{"compound": "titanium monosilicide", "space_group": "Pnma, no. 62", "system": "bound P–vacancy pair, with the vacancy on the Si site,", "method": "RPBE on rescaled r2SCAN geometries", "remark": "not checked against measurements", "base-10 logarithm of the number of vacancies per host atom needed to bind half of the phosphorus atoms at 100 °C": -77.6, "base-10 logarithm of the number of vacancies per host atom needed to bind half of the phosphorus atoms at 400 °C": -43.2, "base-10 logarithm of the number of vacancies per host atom needed to bind half of the phosphorus atoms at 800 °C": -27.2}
{"compound": "trimolybdenum silicide", "space_group": "Pm-3n, no. 223", "system": "bound P–vacancy pair, with the vacancy on the Si site,", "method": "PBEsol on rescaled r2SCAN geometries", "remark": "not checked against measurements", "base-10 logarithm of the number of vacancies per host atom needed to bind half of the phosphorus atoms at 100 °C": -116.5, "base-10 logarithm of the number of vacancies per host atom needed to bind half of the phosphorus atoms at 400 °C": -64.5, "base-10 logarithm of the number of vacancies per host atom needed to bind half of the phosphorus atoms at 800 °C": -40.3}